Simulation summary

PBEsol gives orthorhombic ordered W₀.₅Mo₀.₅N (space group Imm2, no. 44) a longest N bond length in the first coordination shell of 2.178 Å.
r2SCAN+rVV10 predicts that NbN (space group Fm-3m) has a density of states within about 0.2 eV of the Fermi energy of 0.455 states/eV per atom and a ⟨vF⟩ of 8.639 10⁵ m/s.